wurtzite ZnO (P63mc), vacancy of Zn, charge +1, spin 3/2, about C3v symmetry, nucleus: Zn with 4 O at 1.96 to 1.98 Å, 3.58 Å from the atom with the most spin, mean of 3 alike by DD-PBE0 on HSE06 geometries => quadrupole coupling eQVzz/h of ⁶⁷Zn -1.80 MHz, net spin on the atom (in its Voronoi cell) -0.001 electrons
indium gallium zinc oxide (P2/m), W–vacancy defect pair (W_In–V_Zn), Ga and Zn ordered in rows, charge +2, spin 1/2, on the In site with 6 O at a mean 2.19 Å, about C1 symmetry, nucleus: Zn with 4 O at 1.97 to 2.00 Å, 2.0 Å from the atom with the most spin by r²SCAN on HSE06 geometries (remark: not fully relaxed) => quadrupole coupling eQVzz/h of ⁶⁷Zn 10.3 MHz, net spin on the atom (in its Voronoi cell) 0.004 electrons